1. ZrS$_{2}$Br$_{2}$ (P$\bar{1}$), two-dimensional crystal, 1-layer: r²SCAN+D3(BJ) hole mass (harmonic mean over directions) 6.275 m_e
2. BeZnCd$_{8}$S$_{4}$Te$_{6}$ (Pm): GLLB-SC hole mass (harmonic mean over directions) 0.278 m_e
3. BeTlSbCl6 (P3), sheet, 2 layers: HSE06 (remark: doubtful) hole mass (harmonic mean over directions) 8.011 m_e
4. CsRbPdH$_{4}$ (P$\bar{4}$n2): PBEsol (remark: doubtful) hole mass (harmonic mean over directions) 7.987 m_e
5. SrMgZn$_{3}$O$_{5}$ (Cm): PBEsol (remark: doubtful) hole mass (harmonic mean over directions) 0.916 m_e
6. GaS (C2/m): TASK hole mass (harmonic mean over directions) 0.886 m_e
7. Cl2 S2 U1 (#166): LDA+U hole mass (harmonic mean over directions) 1.375 m_e
8. Mg$_{6}$STe$_{5}$ (C2/m): PBEsol (remark: doubtful) hole mass (harmonic mean over directions) 0.517 m_e
9. YTaO$_{4}$ (I4$_{1}$md): vdW-DF-cx hole mass (harmonic mean over directions) 2.041 m_e
10. stibnite Sb2S3 (Pnma), sheet, 1 layer: r²SCAN+D3(BJ) hole mass (harmonic mean over directions) 2.412 m_e
11. GaSF (P3m1): rVV10 hole mass (harmonic mean over directions) 1.751 m_e
12. Ca$_{4}$ZnO$_{5}$ (I4): r²SCAN+rVV10 (remark: doubtful) hole mass (harmonic mean over directions) 2.353 m_e
13. Ga$_{5}$BN$_{6}$ (P$\bar{6}$2m): HSE06 hole mass (harmonic mean over directions) 1.728 m_e
14. ordered In$_{0.8}$Al$_{0.2}$N (I$\bar{4}$m2): TASK hole mass (harmonic mean over directions) 0.271 m_e
15. SiBiTe3 (P-31m), sheet, 1 layer: r²SCAN+D3(BJ) hole mass (harmonic mean over directions) 0.816 m_e
16. CoRhTe$_{2}$Br$_{2}$ (Pm): HISS hole mass (harmonic mean over directions) 0.810 m_e
17. ordered Ba$_{0.5}$Sr$_{1.5}$InGaO$_{5}$ (P1): PBEsol (remark: doubtful) hole mass (harmonic mean over directions) 0.715 m_e
18. ordered NaInAs$_{0.75}$P$_{0.25}$ (P1): r2SCAN hole mass (harmonic mean over directions) 0.472 m_e, shear modulus (Hill average) 15.29 GPa, Young's modulus (Hill average) 39.63 GPa, energy of mixing from NaInP and NaInAs in the C2/m structure 0.991 meV/atom, Poisson's ratio (Hill average) 0.296, longitudinal speed of sound in a polycrystal 3.538 km/s
19. Ge$_{6}$SnSe$_{8}$ (R$\bar{3}$): r²SCAN+rVV10 hole mass (harmonic mean over directions) 0.946 m_e
20. Cd2Si2AsP3 (C2): r2SCAN hole mass (harmonic mean over directions) 0.259 m_e, highest zone-centre vibration of the computed cell 475.0 cm⁻¹, energy of mixing from CdSiP2 and CdSiAs2 in the I-42d structure 3.275 meV/atom
21. Na$_{2}$LaSbS$_{4}$ (P2/m): r2SCAN hole mass (harmonic mean over directions) 0.530 m_e, shear modulus (Hill average) 26.47 GPa, Young's modulus (Hill average) 66.10 GPa, Poisson's ratio (Hill average) 0.249, longitudinal speed of sound in a polycrystal 4.606 km/s, transverse speed of sound in a polycrystal 2.665 km/s
22. Tl$_{2}$HgSiTe$_{4}$ (I$\bar{4}$2m): r2SCAN hole mass (harmonic mean over directions) 0.416 m_e
23. GaSiO$_{3}$ (P$\bar{3}$1m): r2SCAN hole mass (harmonic mean over directions) 1.120 m_e
24. Cu$_{2}$ZrS$_{3}$ (C2/m): mBEEF (remark: doubtful) hole mass (harmonic mean over directions) 1.245 m_e